Compound & Symmetry & System & Method & Remark & Magnetic moment [μ_B/atom] \\
\hline
cesium manganese bromide (CsMnBr$_{3}$) & P6$_{3}$/mmc & -2% equibiaxial strain in (0001) & r2SCAN & not the ground state & 1.0 \\
FrCrF6 & R-3m & spins alternating (0001) planes & PBEsol & - & 0.0 \\